Simulation summary

Task: estimate the scalar-relativistic MP2 result for a two-atom system of uncharged He and In in free space (pair energy minus the sum of the isolated-atom energies, lowest state found) (remark: not checked against measurements).
Answer: interaction energy (0.7 Å apart) 83.46 eV, interaction energy (0.8 Å apart) 53.78 eV, interaction energy (0.9 Å apart) 34.92 eV, interaction energy (1 Å apart) 22.79 eV, interaction energy (1.1 Å apart) 15.02 eV and interaction energy (1.2 Å apart) 10.04 eV

Task: estimate the ωB97M-V//r2SCAN+rVV10 result for MoOCl4 on an unpassivated Si(100) wafer surface, p(2×2) with buckled dimers (coverage 0.85 per nm², reacted: split into MoOCl2 (on Si) and 2 × Cl (on Si), 2 Mo-Cl bonds opened) (remark: the same calculation in r2SCAN+rVV10 missed its lab check; other products may be lower).
Answer: reactive adsorption energy from the gas (negative if exothermic) -6.32 eV

Q: What does HSE06 (partly with r2SCAN force constants) + T-matrix and Boltzmann transport give for Cr on Ga's site in β-Ga2O3 (space group C2/m) (octahedral Ga site, neutral, 3 unpaired electrons, averaged over directions) (remark: the same calculation in r2SCAN missed its lab check; leaves out scattering by the defect's spin or reorientation)?
A: The threshold defect concentration (lowering the lattice thermal conductivity at 300 K by 10%) is 5.4e+20 cm⁻³.

Task: estimate the DFT (r2SCAN) result for indium(III) antimonide (InSb) (space group F-43m) (under uniaxial tension along [110], all other stress components relaxed) (remark: not checked against measurements).
Answer: engineering tensile strain at the peak stress 22.5 %

Task: estimate the hybrid DFT (HSE06) result for an Al atom (bonded to 4 O at 1.72 to 1.78 Å; 3.4 Å from the defect's centre; 0.9 Å into the amorphous InGaZnO4 from the interface) at an O vacancy with added 2 F (charge 0; 0.5 Å into the amorphous Al2O3 from the interface) in a stack of non-crystalline Al2O3 layer over a non-crystalline InGaZnO4 underlayer (remark: one small model of the interface; includes a wider rearrangement of the stack; atoms move off their sites).
Answer: intrinsic-atomic-orbital (IAO) charge of Al (ground state) 1.24 e

Task: estimate the PBE0-D3(BJ) result for the gas-phase reaction Hf2F8 → 2 HfF4 (remark: not checked against measurements).
Answer: dissociation enthalpy at 298 K 85.4 kJ/mol and reaction entropy at 298 K and 1 bar 149 J/(mol K)

Q: What does DFT (r2SCAN) give for glide on (0001) with slip vector 1/3[1-100] in osmium (Os) (space group P63/mmc) (εzz = +3% (z ∥ plane normal), enthalpy at the corresponding fixed σzz)?
A: The slip vector length is 1.581 Å.

Task: estimate the DFT (r2SCAN) result for an O atom (bonded to 2 Ga and 1 Zn; 2.63 Å from the defect) at an O vacancy holding one H (charge +1; as H on metal; the missing O was bonded to 1 In, 2 Ga and 1 Zn; nearest metals Ga at 1.8 Å, Zn at 2.1 Å, In at 2.3 Å, Ga at 2.3 Å and Ga at 3.4 Å) in amorphous InGaZnO4 (remark: such values missed their lab check; a learned potential made the glass).
Answer: quadrupole coupling C_Q of ¹⁷O 5.86 MHz and field-gradient asymmetry η 0.76

Task: estimate the transition-state theory on rev-vdW-DF2//r2SCAN+rVV10 (no better than guessing on published processes) result for the initial uptake of (diisopropylamino)silane after the inhibitor aniline (100 Pa; a full layer wherever it stays) on bare Cu(111) surface versus a methylated amorphous SiO2 surface used to model SiOCH, with 2.8 Si-CH3 and 1.4 OH per nm² (gas-phase precursor at a pressure of 10 Pa) (remark: this method missed its lab check on sticking probabilities; first steps on ideal surfaces, not a film's selectivity; one patch of a glass that a learned potential made; the slab may have a lower form; this approach missed its lab check on selectivity; uptake on Cu(111) is rough; uptake on SiOCH is rough).
Answer: log10 of the uptake rate on Cu(111) over that on SiOCH (150 °C) 3.7, log10 of the uptake rate on Cu(111) over that on SiOCH (250 °C) 4.3 and log10 of the uptake rate on Cu(111) over that on SiOCH (350 °C) 4.7

Task: estimate the transition-state theory on HSE06-D3(BJ)//r2SCAN+rVV10 result for the reaction Mo(CO)6 → Mo(CO)5* + CO at a full inhibitor layer of bis(dimethylamino)dimethylsilane (bound by SiMe2(NMe2)2 + H* → SiC4H12N* + C2H7N; 1.8 per nm²), less one molecule per cell, on OH-terminated amorphous Al2O3 (7.2 OH nm⁻²) (1.11 nm² surface unit cell, gas-phase pressure of 10 Pa) (remark: not checked against measurements; an unconfirmed saddle; one patch of a glass that a learned potential made; the slab has a lower form; with estimated vibrations).
Answer: Arrhenius activation energy of the reaction from the adsorbed state (250 °C) 1.14 eV, log10 of the rate constant of the reaction from the adsorbed state in s⁻¹ (250 °C) 1.1, log10 of the reverse rate constant in s⁻¹ (250 °C) 5.3 and log10 of the reaction probability per collision (250 °C) -8.1

Task: estimate the r2SCAN + Boltzmann transport with a constant relaxation time result for TaSiAs (space group P4/nmm) (geometry optimized at the r²SCAN level) (remark: this method missed its lab check on Hall coefficients for a constant mean free path; the mean Hall coefficient's sign depends on the scattering that is assumed).
Answer: ordinary weak-field Hall coefficient at 295 K (negative if electron-like) (field along a) -2.16 ×10⁻¹⁰ m³/C, ordinary weak-field Hall coefficient at 295 K (negative if electron-like) (field along c) -5.22 ×10⁻¹⁰ m³/C and ordinary weak-field Hall coefficient at 295 K (negative if electron-like) (averaged over directions) -3.18 ×10⁻¹⁰ m³/C

Q: What does PBE0-D3(BJ)//ωB97X-D3(BJ) give for gaseous RuI2 (name: ruthenium diiodide) (remark: not checked against measurements)?
A: The vertical ionization energy is 8.84 eV and the adiabatic electron affinity is 2.80 eV.

Q: What does DFT (PBEsol) give for the fluorine–vacancy pair moving on the oxygen sublattice in magnesia (MgO) (path: the lowest for long-range travel, charge +1) (remark: a rival form or path lies close; not checked against measurements)?
A: The lowest principal value of the saddle's elastic dipole less the ground state's orientation average (positive if it expands the crystal) is 6.1 eV, the middle principal value of the saddle's elastic dipole less the ground state's orientation average (positive if it expands the crystal) is 8.9 eV and the highest principal value of the saddle's elastic dipole less the ground state's orientation average (positive if it expands the crystal) is 16.1 eV.

Task: estimate the CCSD(T)//ωB97X-D3(BJ) result for dissociative ionization of gaseous CS2 into CS + S⁺ + 2 e⁻ by electron impact (remark: not checked against measurements).
Answer: thermochemical threshold energy at 0 K 14.70 eV

Task: estimate the B2GP-PLYP-D3(BJ)//ωB97X-D3(BJ) result for the gas-phase ion-pair formation e⁻ + MoH2Cl3 → MoH2Cl2⁺ (rearranged) + Cl⁻ + e⁻ (remark: not checked against measurements; a ground state's spin is unsure).
Answer: thermochemical threshold energy at 0 K 8.53 eV

Task: estimate the r2SCAN molecular dynamics result for one impact of a neutral 5 eV H atom on rearranged form of amorphous SiO2 with F (incident along the normal, on a line that passes 0.56 Å from F 1.4 Å below the top and 0.92 Å from Si 2.3 Å below the top, slab at 0 K, depths below the host's highest atom, negative above it) (remark: one trajectory, not a mean; a learned potential made the glass).
Answer: kinetic energy of the projectile (at 0.3 fs) 5.02 eV, kinetic energy of the projectile (at 2.3 fs) 4.96 eV, kinetic energy of the projectile (at 4.4 fs) 4.53 eV, kinetic energy of the projectile (at 6.7 fs) 2.64 eV, kinetic energy of the projectile (at 8.6 fs) 1.13 eV and kinetic energy of the projectile (at 10.3 fs) 1.96 eV